PBEsol run on KNaCdS2 (space group I-4m2) finished: volume per atom = 24.9 Å3/atom
PBEsol run on KLi2P (space group R-3m, rhombohedral) finished: C13 = 0.56 GPa, C33 = 35.97 GPa, C44 = 6.87 GPa, νH = 0.205, longitudinal wave velocity of the polycrystalline aggregate = 5.385 km/s, S-wave velocity of the polycrystalline material = 3.278 km/s
PBEsol run on Rh (space group Fm-3m) finished: maximum phonon frequency at Γ (simulation cell) = 237.9 cm^-1, νH = 0.255, longitudinal wave velocity of the polycrystalline aggregate = 6.478 km/s, S-wave velocity of the polycrystalline material = 3.717 km/s, Debye temperature from elastic wave velocities = 515.8 K [experimental value: Poisson's ratio 0.26 (fcc, 298 K, annealed), longitudinal speed of sound 6190 m/s (fcc, 293 K), transverse speed of sound 3465 m/s (polycrystal, 293 K), Debye temperature 480 K (low-temperature value)]
GW (G₀W₀@HSE06) run on BaBO3 (space group P1, triclinic), at p = 3 GPa finished: calculated energy gap = 6.08 eV
r2SCAN run on RuRh4Al5 (space group P4/mmm) finished: density of states N(E) averaged over approximately EF ± 0.2 eV = 0.226 states/eV per atom
HSE06 run on GaAlNAs (space group P2221, orthorhombic) (remark: doubtful: it includes the strain energy of another functional's geometry) finished: heat of formation = -0.40 eV per atom
DD-r²SCANH run on LiZrRuBi (space group F-43m, cubic), at the lattice parameters of LiZrRuSb finished: calculated Eg^dir = 2.017 eV
RS-DDH run on AgBiO2 (space group C2/m, monoclinic) finished: calculated Eg^dir = 3.595 eV
TPSS run on Ca2PtIn (space group P4/mmm) finished: heat of formation = -0.62 eV per atom
r2SCAN run on HfPdGa (space group P-6m2, hexagonal) (remark: without LO-TO splitting) finished: highest Γ-point phonon frequency = 228 cm^-1
LAK run on FePtP (space group P4/nmm, tetragonal) (remark: doubtful: it includes the strain energy of another functional's geometry) finished: heat of formation = -0.05 eV per atom
PBEsol run on CdPb3SeTe3 (space group R3m, rhombohedral) finished: heat of formation = -0.38 eV per atom
SevenNet-0 (machine-learned potential) run on Ta2NbSb (space group Ama2, orthorhombic) (remark: without LO-TO splitting) finished: highest Γ-point phonon frequency = 186 cm^-1
HSE06 run on Zn2Cd2STe3 (space group C2) finished: calculated Eg^dir = 1.737 eV
PBEsol run on ZrNbMoN3 (space group P6322, hexagonal) (remark: without LO-TO splitting) finished: highest Γ-point phonon frequency = 581 cm^-1
PBEsol run on K2GeBr4 (space group C2/m, monoclinic) finished: calculated Eg^dir = 2.471 eV